Simulation summary

compound  symmetry  system  functional  remark  relative formation energy of Ta (most stable site = 0) under extreme Al-rich conditions, at which a native defect forms at no energy cost [eV]  relative formation energy of Ta (most stable site = 0) under extreme Sc-rich conditions, at which a native defect forms at no energy cost [eV]  defect formation energy relative to the lowest-energy Ta site, with chemical potentials halfway between their extremes [eV]
cubic scandium trialuminide  No. 221  Ta substitutional on Sc (Ta_Sc)  r2SCAN  not checked against measurements  0.00  0.72  0.00